{"formula": "ZnGeTe₃", "sg": "Pm", "xc": "GGA-PBEsol", "average distance from Zn to its 5 nearest neighbors [Å]": 2.796}